LAK on r2SCAN geometries run on amorphous In-Ga oxide (In:Ga = 2:1), In atom (bonded to 5 O at 2.07 to 2.23 Å), defect-free, quenched sample 5 (remark: such values missed their lab check, which had only other elements; a learned potential made the glass; the sign means little, as η is near 1) finished: ¹¹⁵In C_Q = -193 MHz
harmonic transition-state theory on r2SCAN+rVV10//rev-vdW-DF2 run on reaction Ni(iPr-amd)2* → Ni(CH3CH(CH2)NC(CH3)NCH(CH3)CH3)(iPr-amd)* + H* on Al/Ni-terminated NiAl(110) precovered with 8.5 H per nm², 1.64 nm² cell, iPr-amd: N,N'-diisopropylacetamidinate (remark: the same calculation in rev-vdW-DF2 missed its lab check on clean surfaces' barriers; the barrier may be too low, as DFT didn't follow the whole path; any barrier to entering the layer is left out; may be too fast, as any rise to the separated fragments isn't counted) finished: common logarithm of the reaction probability per surface collision from the gas phase at 300 °C, layer blocking not included = -4.3
B3LYP-D4/C-PCM run on second transition state for Al–N bond cleavage in AlCl₂(H₂O)-NH₂ (AlN cluster model) by HCl in aqueous solution, 3 further explicit waters, etchant at 1 mol/L, its parts already together, a path on which the metal first binds the new group; at this point: Al-N breaks and H transfer finished: length of the Al–N bond to the leaving group = 2.869 angstrom, magnitude of the imaginary wavenumber = 185 cm-1
HSE06 run on V_In near the In₀.₅Ga₀.₅As/InP(001) interface, with the In₀.₅Ga₀.₅As pseudomorphic, in In₀.₅Ga₀.₅As, 8.1 Å from interface 1, bonded to 4 As atoms (remark: one site in one model; a metastable level; this method missed its lab check) finished: Fermi level position above the In₀.₅Ga₀.₅As VBM where the stable charge state changes between -1 and -2 = 0.35 eV, depth of the (-1/-2) level below the In₀.₅Ga₀.₅As conduction band minimum = 0.17 eV, Fermi level position above the InP VBM where the stable charge state changes between -1 and -2 = 0.81 eV, depth of the (-1/-2) level below the InP conduction band minimum = 0.51 eV
HSE06 run on GaP, Si incorporated on the P sublattice, spin state with total moment 1 μB for defect charge 0 and 0 μB for defect charge -1 (remark: from an extrapolated curve; such barriers missed their lab check, and real ones can be far lower) finished: classical hole-capture energy barrier from the crossing of the configuration-coordinate curves, initial charge -1 = 0.02 eV, nonradiative hole capture barrier in the Marcus approximation, charge state -1 before capture = 0.01 eV
r2SCAN run on amorphous In-Ga-Zn oxide (In:Ga:Zn = 1:3:6), Ga atom (bonded to 4 O; 2.71 Å from the defect) at interstitial H (charge +1; as a hydroxyl; nearest metals Zn at 2.3 Å, Zn at 2.4 Å, Ga at 2.5 Å, Zn at 2.6 Å and Ga at 2.7 Å) (remark: such values missed their lab check; a learned potential made the glass) finished: quadrupole interaction constant C_Q of the ⁷¹Ga nucleus = -8.9 MHz, EFG asymmetry parameter η = 0.87
r2SCAN-D4/SMD//B3LYP-D4 run on cleavage of the Si–Cl bond in the Si(SiH₃)₃–Cl cluster model of halogen-etched silicon by OH⁻ in aqueous solution, no added explicit waters, c(etchant) = 1 mol dm⁻³, adduct-free direct pathway (remark: this method missed its lab check; rough, as its top isn't a saddle; with so few waters the barrier may be far off) finished: Δ‡G at 25 °C (greatest increase from the reactants or any preceding local minimum) = 17.6 kJ mol⁻¹, base-10 logarithm of the per-bond Eyring rate in s⁻¹ at 25 °C and an etchant concentration of 1 mol L⁻¹ = 9.7
r2SCAN run on C_O-H complex near the a-Al₂O₃/a-InGa₃Zn₂O₈ interface, d_int = 1.0 Å (in a-InGa₃Zn₂O₈, from interface #1) (remark: one site in one model; one charge is only metastable; the passivant doesn't stay bonded at the defect; includes a wider rearrangement of the stack; an unsure charge correction; its depth differs with its charge; the same calculation in HSE06 missed its lab check) finished: (+7/+6) charge transition level above the VBM of amorphous InGa₃Zn₂O₈ = 3.63 eV
rev-vdW-DF2 run on Ru(0001) (clean), band of the antisymmetric Ru-O stretch of O bonded to three Ru (3 modes per cell) at the reacting site after the step RuO4 → RuO3* + O*, simulation cell of 1.0 nm² (remark: such values missed their lab check in r2SCAN+rVV10; the product may have lower forms) finished: intensity-weighted band centre (harmonic) = 410 cm-1
rev-vdW-DF2//r2SCAN+rVV10 run on NH₂/InP(100)-(2×2), P dimers with one H apiece, not dissociated, surface concentration 0.72E14 cm-2 (remark: not checked against measurements; a self-trapped state could be lower; the gap nearly closes, so it's sensitive to the cell and method; at best metastable, as a reacted form is lower in r2SCAN+rVV10) finished: adsorption energy E_ads (negative = exothermic) = -1.86 eV
LAK on r2SCAN geometries run on In-Ga-Zn oxide (amorphous, 1:1:2 metal atomic ratio), O atom (neighbours Zn at 1.90 Å (which has 2 O), Ga at 1.97 Å (5 O), Zn at 2.07 Å (3 O), Zn at 2.16 Å (5 O); 2.45 Å from the defect) at an O vacancy with one H 3.4 Å away (charge 0; as H on metal; the missing O was bonded to 1 Ga and 3 Zn; the metals nearest to the vacant site are Zn at 1.8 Å, Ga at 1.8 Å, Zn at 2.9 Å, Zn at 3.4 Å and Zn at 3.4 Å) (remark: a learned potential made the glass; this form is never the stable one in HSE06) finished: local s spin magnetization inside the PAW sphere = 0.004 electrons, p-orbital spin population in the atom's PAW sphere = 0.052 electrons
PBEsol on rescaled r2SCAN geometries run on orthorhombic RhSi (space group #62), P at an interstitial site, competing low-energy geometry, P_Si plus the kicked-out Si in an off-lattice position, P coordination: 6 Rh + 2 Si, d(P–nearest ideal Si site) = 0.07 Å (remark: not checked against measurements; the lowest interstitial has a host atom off its site, which may take a high barrier to reach) finished: ZPE-uncorrected site energy measured from the r2SCAN-preferred phosphorus site (coordination of 6 Rh and 2 Si, host silicon displaced off the lattice sites) = -0.02 eV
r2SCAN ΔSCF on HSE06 geometries run on (0001) GaN capped with Al₂O₃, added F atom (bonded to 1 Al at 1.82 Å and 1 Ga at 1.91 Å with an angle of 137°; 0.8 Å into the amorphous Al2O3 from the interface at the Ga face (0001) of GaN) at an O vacancy with added 2 F (charge 0; 0.7 Å into the amorphous Al2O3 from the interface at the Ga face (0001) of GaN) in a stack (remark: atoms' shifts narrowly missed their lab check; one small model of the interface; the glass has partly ordered) finished: F 1s BE referenced to the GaN VBM (calibrated to a single experimental peak) = 684.25 eV
r2SCAN run on O vacancy with 2 La substituting for 2 neighboring Hf near the a-HfO₂/a-SiO₂ interface, d_int = 5.5 Å (in a-HfO₂, from interface #1) (remark: one site in one model; a lower structure may be missing; includes a wider rearrangement of the stack; not checked against measurements) finished: passivation reaction energy (negative if exothermic) exchanging atoms with double hcp La and hcp Hf (Fermi level at mid-gap of amorphous HfO2) = 0.63 eV
CCSD(T)//ωB97X-D3(BJ) run on gaseous AgCl(PMe3), name: chloro(trimethylphosphine)silver (remark: not checked against measurements; the ion is at best metastable; a dipole-bound anion wouldn't show in this basis) finished: adiabatic electron affinity = -0.12 eV
rev-vdW-DF2 run on individual Hf atom on a free-standing 1H-TaS₂ monolayer in which O occupies one S site of the upper S plane (remark: not checked against measurements) finished: permeation barrier through the sheet from the upper side, relative to the adsorption site where the atom lands = 3.30 eV, permeation barrier through the sheet from the lower side, relative to the adsorption site where the atom lands = 2.84 eV
rev-vdW-DF2 run on O adatom on the Si-terminated NbSi₂(101̄2) surface, most favorable site of the most weakly adsorbed atom at a surface coverage of 9.8 O atoms per nm² (10 per supercell), the rest left on the surface (remark: the layer reconstructs the surface, and other reconstructions may be lower; metastable, as a structure with one of the layer's atoms under the surface lies lower) finished: frequency ν of the softest of the three localized O modes with the host held fixed = 313 cm-1, wavenumber ν̃ of the second highest of three localised oxygen vibrations in a static lattice = 385 cm-1, highest of three vibrational eigenfrequencies with only the O atom free to move = 601 cm-1
HSE06-D3(BJ)//r2SCAN+rVV10 with a CCSD(T) cluster correction run on α-cristobalite SiO₂(101) with a surface NH₂ density of 4.9 nm⁻², etch step (*O)3SiF + HCl(g) → (*O)2SiClF + *OH (HCl breaking the Si-O back bond), in-plane cell area of 1.63 nm² (remark: not checked against measurements; a proton is already shared or passed in the adsorbed state; the surface is metastable, as it has a lower form) finished: E_ads = E(surface + reactant) − E(surface) − E(reactant) = -0.53 eV
LAK on r2SCAN geometries run on In-Ga-Zn oxide (amorphous, 3:2:1 metal atomic ratio), O atom (bonded to 2 In, 1 Ga and 1 Zn; 3.36 Å from the defect) at interstitial H (charge +1; as a hydroxyl; nearest metals Ga at 2.4 Å, Zn at 2.4 Å, Zn at 2.6 Å, In at 2.6 Å and In at 2.7 Å) (remark: such values missed their lab check; a learned potential made the glass; the sign means little, as η is near 1) finished: C_Q(¹⁷O) = 3.06 MHz
r2SCAN+rVV10 run on 2H-phase WSe₂ (P63/mmc) with 4.17% V-for-W substitution (dopant concentration 6.7×10²⁰ cm⁻³), layered bulk, periodic neutral impurities, cell held at the host r2SCAN+rVV10 lattice, point group -6m2 at the dopant (remark: not checked against measurements) finished: average V nearest-neighbor distance = 2.484 angstrom, V off-centering distance = 0.00 angstrom, mean undoped-host bond length at the substitution site = 2.533 angstrom
LAK on r2SCAN geometries run on In-Ga-Zn oxide (amorphous, 4:1:1 metal atomic ratio), O atom (bonded to 2 In and 1 Zn at 1.85 to 2.23 Å), quenched structure 7, no defects (remark: such values missed their lab check; a learned potential made the glass) finished: C_Q(¹⁷O) = 3.87 MHz
HSE06-D3(BJ) run on AlN(101̄0), clean surface, band of the antisymmetric C-H stretch of CH3 bonded to N (mixed with the C-H stretch of CH3 bonded to N; the 3rd highest in wavenumber of 3 such; 2 modes per cell) at the reacting site after the step Hf(NMe2)4 → Hf(NMe2)3* + NMe2*, simulation cell of 0.9 nm² (remark: not checked against measurements; this method's intensities are noisy here, and weak ones by twofold or more; the product may have lower forms) finished: IR intensity per cell with the field normal to the surface = 35 km/mol
RPBE//r2SCAN+rVV10 run on otherwise H-covered Ge(001)-2×1, reaction H* + Br* → HBr(g) (recombinative desorption) at the two atoms of one dimer (Ge-H and Sn-Br), 2.56 nm² cell (remark: not checked against measurements) finished: reaction energy to the separated products = 1.47 eV, energy of reaction to the adsorbed products (desorption not included) = 1.48 eV, product desorption energy = -0.01 eV
HSE06 run on interstitial O near the interface of Hf0.5Zr0.5O2/SiO2 on Si(001), 0.7 Å into the amorphous SiO2 from interface 2, the first interface of SiO2 with Hf0.5Zr0.5O2, bonded to 1 Hf + 2 Zr at charge 0, bonded to 1 Hf + 2 Si at charge -2 (remark: one site in one model; its depth differs with its charge) finished: total spin magnetic moment (q = -1) = 1 Bohr magnetons, O–Si bond length, the shortest bond of the O atom, in charge state -1 = 1.799 angstrom, IAO-based partial atomic charge on O at total charge -1 = -0.55 e, Hirshfeld spin population of the most spin-polarized atom, O, charge state -1 = 0.65 Bohr magnetons